DFT (r2SCAN) predicts that Cr8Ir (I4/mmm) has a states at the Fermi level per eV per atom of its element (Cr 3d) of 0.62 and a states at the Fermi level per eV per atom of its element (Ir 5d) of 1.81. r²SCAN+rVV10 gives Ge5SbTe4 (I4/mmm) a states at the Fermi level per eV per atom of its element (Ge 4s) of 0.094, a states at the Fermi level per eV per atom of its element (Ge 4p) of 0.12, a states at the Fermi level per eV per atom of its element (Sb 5s) of 0.029, a states at the Fermi level per eV per atom of its element (Sb 5p) of 0.64, a states at the Fermi level per eV per atom of its element (Te 5s) of 0.013 and a states at the Fermi level per eV per atom of its element (Te 5p) of 0.23. r²SCAN+rVV10 shifted to the HSE06 gap predicts that C14H14Cl2Zr (C2/c) has an onset of direct absorption at 1 per μm of 3.36 eV, a calculated onset above band gap of 0.08 eV, an onset of direct absorption at 10 per μm of 3.45 eV, a direct absorption at 589 nm of 0.00 per μm and an efficiency of an ideal solar cell 0.5 μm thick by direct absorption of 1.6 %. r²SCAN+rVV10 gives La7PtCl12 (R-3) a plasma frequency of 1.07 eV, a rms Fermi velocity of 2.73 ×10⁵ m/s, a resistivity times mean free path of 122 ×10⁻¹⁶ Ω m², a lowest plasma frequency of 0.24 eV, a highest plasma frequency of 1.82 eV and a resistivity times mean free path along best axis of 42.7 ×10⁻¹⁶ Ω m². r²SCAN+rVV10 shifted to the HSE06 gap gives BaHfSe2S (P4/mmm) a calculated onset above band gap of 0.49 eV, an onset of direct absorption at 10 per μm of 2.02 eV, a direct absorption at 589 nm of 13 per μm and an efficiency of an ideal solar cell 0.5 μm thick by direct absorption of 19.2 %. DFT (r2SCAN) predicts that MnFe5 (Cm) has an electrons per atom (filled shells, Mn 3d) of 5.8, a band centre from the Fermi level (filled shells, Mn 3d) of -2.38 eV, an electrons per atom (filled shells, Fe 3d) of 6.7 and a band centre from the Fermi level (filled shells, Fe 3d) of -2.70 eV. DFT (r2SCAN) gives ZnIn3 (R-3m) a width of hyperbolic range of 0.00 eV and a mean interband ε2 from 800 to 2500 nm of 24. r²SCAN+rVV10 gives Rb2BaPa2S7 (I4/mmm) an electron density of states mass of 3.4 m_e, an effective density of conduction states at 300 K of 1.5e+20 per cm³, a distance to the next conduction band of 0.00 eV, a hole mass of 1.4 m_e, a hole density of states mass of 2.9 m_e and an effective density of valence states at 300 K of 1.2e+20 per cm³. hybrid DFT (HSE06) gives Fe2InI8 (Cm) a sizes of the largest moments within atomic spheres (Fe) of 3.85 μB and a sizes of the largest moments within atomic spheres (I) of 0.16 μB. DFT (r2SCAN) predicts that Ni2CoSi (P4/mmm) has an electrons per atom (filled shells, Ni 3d) of 8.8, a band centre from the Fermi level (filled shells, Ni 3d) of -2.29 eV, an electrons per atom (filled shells, Co 3d) of 7.9, a band centre from the Fermi level (filled shells, Co 3d) of -2.07 eV, an electrons per atom (filled shells, Si 3p) of 3.0 and a band centre from the Fermi level (filled shells, Si 3p) of -5.00 eV. DFT (r2SCAN) gives Cu2Cr3HfSe8 (R-3m) a sizes of spin moments (with spin-orbit coupling, Cr) of 2.91 μB and a net spin moment (with spin-orbit coupling) of 8.54 μB per formula unit. hybrid DFT (HSE06) predicts that AgZrTiS4 (Imm2) has a calculated band gap of 0.36 eV. DFT (r2SCAN) predicts that La3CoRu (P21/m) has an electrons per atom (filled shells, Ru 4d) of 7.4 and a band centre from the Fermi level (filled shells, Ru 4d) of -1.93 eV. DFT (r2SCAN) gives NaBaZrF7 (Pnma) an electron density of states mass of 15 m_e, an effective density of conduction states at 300 K of 1.5e+21 per cm³, a distance to the next conduction band of 0.00 eV, a hole mass of 20 m_e, a hole density of states mass of 17 m_e and an effective density of valence states at 300 K of 1.8e+21 per cm³. DFT (r2SCAN) gives SrCaPdPt (Amm2) a states at the Fermi level per eV per atom of its element (Sr 4d) of 0.17, a states at the Fermi level per eV per atom of its element (Ca 3d) of 0.11, a states at the Fermi level per eV per atom of its element (Pd 4d) of 0.10 and a states at the Fermi level per eV per atom of its element (Pt 5d) of 0.092. DFT (r2SCAN) gives RbCd(CO3)F (P-6m2) an electron density of states mass of 0.43 m_e, an effective density of conduction states at 300 K of 7.2e+18 per cm³, a distance to the next conduction band of 4.25 eV, a hole mass of 7.4 m_e, a hole density of states mass of 11 m_e and an effective density of valence states at 300 K of 9.8e+20 per cm³.